Within DFT (PBEsol), the band of the rock of CH3 bonded to O (4 modes per cell) at the reacting site after the step O-H* + SiPh(OMe)3 → O-SiPh(OMe)2* + MeOH on α-cristobalite SiO2(101) with 4.9 single silanols per nm² (1.6 nm² cell) (remark: such values missed their lab check in r2SCAN+rVV10; the product may have lower forms) is found to have an intensity-weighted band centre (harmonic) of 1157 cm^-1.
A Pt–B defect pair (Pt_Si–B_Si) in c-Si (charge 0, Cs but nearly C3v symmetry, local vibrational mode: the highest of 2, mainly a stretch of Si-B) was studied in PBEsol at r2SCAN's lattice, where its harmonic vibrational frequency (64-site supercell, single k-point) equals 643 cm^-1.